First-principles data

Ag$_{2}$Cu$_{3}$ (space group R-3m, rhombohedral) by DFT (PBEsol) => electronic density of states near the Fermi level (within about 0.2 eV) 0.283 states/eV per atom
Co$_{3}$PtNi$_{4}$Si$_{4}$ (space group Pm, monoclinic) by SevenNet-0 (machine-learned potential) => average volume per atom 11.4 Å3/atom